First-principles data

MS0 gives Sn2SrTe3 (space group P-3m1) a formation energy of -0.73 eV per atom.
HSE06 hybrid DFT predicts that GaAuBe2Se4 (space group I-42m) has a formation energy of -0.63 eV per atom.